crystal & system & functional & remark & result \\
\hline
clean (100)-oriented TiN surface & surface Ti atom (bonded to 5 N, and to N of the adsorbate; 0.1 Å below the adsorbate-free surface's top heavy atom) beside intact adsorbed HNMe2, adsorbed at a surface density of 0.86 × 10¹⁴ per cm² & r²SCAN+rVV10 & - & shortest bond length Ti-N 2.09 Å; longest bond length Ti-N 2.13 Å; bond length Ti-N (to the adsorbate) 2.34 Å \\
aqueous-phase reaction of [Au(H2O)2]⁺ with CH2N5⁻ giving [Au(CH2N5)(H2O)] + H2O & ligand, in any protonation state: 5-aminotetrazolate & DLPNO-CCSD(T)/CBS//B3LYP-D4 plus ωB97M-V/SMD solvation with no outer waters & the same calculation in ωB97M-V/SMD missed its lab check; the method's mean absolute error on like measurements is 9.5 log units & log10 of the binding constant at 25 °C 17.5 \\
amorphous HfO2 surface at a coverage of 6.7 OH per nm² & B atom (bonded to 3 F, and to O of the surface) of intact adsorbed BF3, adsorbed at a surface density of 0.84 × 10¹⁴ per cm² & r²SCAN ΔSCF on r²SCAN+rVV10 geometries & its lab check passed, but had no case like this; one small patch, and a learned potential made the glass; a bond of the surface opens & core-level B 1s binding energy (from the vacuum level of the adsorbate-free surface, calibrated to one measured line) 198.63 eV \\
CH3C(CH2)NC(CH2)N* on Ni/Si-terminated NiSi(111) & - & rev-vdW-DF2 & - & net Bader charge on the adsorbate -3.18 e; work function change on adsorption (one adsorbate per 1.16 nm²) -0.61 eV; highest harmonic wavenumber of the adsorbate 3116 cm-1 \\
carbon occupying one selenium site in a single layer of 2H-WSe2 in vacuum with both in-plane lattice constants expanded by 2% & - & dielectric-dependent range-separated hybrid r²SCAN & such values missed their lab check & transition level above valence band (0/-1) 1.58 eV; transition level below conduction band (0/-1) 0.71 eV; transition level relative to the vacuum level (0/-1) -4.27 eV \\
initially clean amorphous Al2O3 after adsorption of 9.9 HCl/nm² & reaction HCl(g) → HCl(surface, split or whole), A = 1.11 nm² per surface cell & RPBE//r²SCAN+rVV10 & not checked against measurements; a rebuilt layer, which a real surface needn't reach; one patch of a glass that a learned potential made & mean reaction energy (from zero up to this coverage) -0.63 eV; mean reaction energy (from 7.2 per nm² up to this coverage) -0.09 eV \\
δ-ZnCl2 cut to expose its (100) plane & reaction Zn* + 2 Cl* → Zn vacancy + ZnCl2(g) at a top Zn atom (originally bonded to 4 Cl), A = 1.82 nm² per surface cell & r²SCAN+rVV10 & not checked against measurements & desorption energy of the etch product 2.59 eV \\
gas-phase reaction GeH3Me → GeH2Me + H & - & a collision-limit estimate on PBE0-D3(BJ) & not checked against measurements & log10 of an upper bound on the high-pressure rate constant in s⁻¹ (200 °C) -20.5; log10 of an upper bound on the high-pressure rate constant in s⁻¹ (300 °C) -13.9; log10 of an upper bound on the high-pressure rate constant in s⁻¹ (400 °C) -9.2 \\
bare Mo(110) as against amorphous HfO2 with 6.7 × 10¹⁴ OH/cm² & initial uptake of trimethylgallium with no inhibitor, precursor partial pressure 10 Pa & transition-state theory on rev-vdW-DF2//r²SCAN+rVV10 (no better than guessing on published processes) & this method missed its lab check on sticking probabilities; first steps on ideal surfaces, not a film's selectivity; one patch of a glass that a learned potential made; this approach missed its lab check on selectivity; uptake on Mo(110) may be too high & log10 of the uptake rate on Mo(110) over that on HfO2 (150 °C) 0.9; log10 of the uptake rate on Mo(110) over that on HfO2 (250 °C) 1.8; log10 of the uptake rate on Mo(110) over that on HfO2 (350 °C) 2.4 \\
a-InGaZnO4 at a low density of 5.53 g/cm³ & In atom (bonded to 5 O; 2.99 Å from the defect) at interstitial H (charge +1; as a hydroxyl; nearest metals In at 2.6 Å, Ga at 2.6 Å, In at 3.0 Å, Ga at 3.0 Å and Zn at 3.5 Å) & r2SCAN & not checked against measurements; a learned potential made the glass; includes a lasting rearrangement of the glass; without the cell's charged background, about 0.2 eV higher per unit of positive charge; with the core hole its sign may differ & initial-state In 1s binding-energy shift (relative to its element's mean in the defect-free film) 0.14 eV; initial-state In 1s binding-energy shift (relative to the same atom without the defect) 0.00 eV \\
the aqueous cleavage of the Si-N bond of Si(NH2)F2-NHSiH3 (a cluster model of silicon nitride) by water & 3 further explicit waters, in pure water, associative path & ωB97M-V/SMD//B3LYP-D4 & this method missed its lab check; the change with temperature is unreliable; probably overstates the barrier, as another protonated group would leave first; another path, with a much lower barrier, may be taken instead; ωB97M-V's Si-N barriers are far below those from measured etch rates & Gibbs energy barrier at 80 °C (largest rise from the reactants or any minimum reached first) 63.0 kJ/mol; log10 of the Eyring rate per bond in s⁻¹ (80 °C, in pure water) 3.6; Gibbs energy barrier at 160 °C (largest rise from the reactants or any minimum reached first) 67.0 kJ/mol; log10 of the Eyring rate per bond in s⁻¹ (160 °C, in pure water) 4.9 \\
β-Si3N4(0001) with NH2 and NH coverages of 6.0 and 6.0 nm⁻² & band of the rock of NH2 bonded to Si (2 modes per cell) at the reacting site before the step N-H* + SiMe3Cl → N-SiMe2Cl* + CH4, A_cell = 1.5 nm² & HSE06-D3(BJ) & not checked against measurements; less sure, as it couples to atoms that were held & infrared intensity (per cell, field normal to the surface) 4.5 km/mol \\
Si-substituted HfO2 with the tetragonal P42/nmc structure and an Si cation fraction of 6.25% & in-plane cell vectors of the polar phase's (111) plane scaled by -2% biaxial strain, own orientation of lowest energy, one special quasi-random Hf30Si2O64 cell & HSE06 on r²SCAN+rVV10 geometries & the same calculation in r2SCAN+rVV10 missed its lab check; the tetragonal cell is distorted, and is tetragonal only on average & energy relative to the polar Pca21 film -75.0 meV per formula unit \\
an isolated pair of neutral Co and Ge atoms & lowest electronic state found, relative to the separate atoms & scalar-relativistic r²SCAN & not checked against measurements; r2SCAN's free Co atom has a configuration that isn't the lowest in CCSD(T) & interaction energy (0.9 Å apart) 157.6 eV; interaction energy (1 Å apart) 95.25 eV; interaction energy (1.1 Å apart) 57.32 eV; interaction energy (1.2 Å apart) 34.14 eV; interaction energy (1.3 Å apart) 20.17 eV; interaction energy (1.4 Å apart) 11.55 eV \\
gas-phase dissociative electron attachment e⁻ + AlPhCl → AlPh⁻ + Cl & - & PBE0-D3(BJ)//ωB97X-D3(BJ) & not checked against measurements & thermochemical threshold energy at 0 K 3.30 eV \\
Ru3Cr surface alloy on Ru(0001), confined to the top layer & - & PBEsol & the added element's arrangement is assumed & work function 5.06 eV \\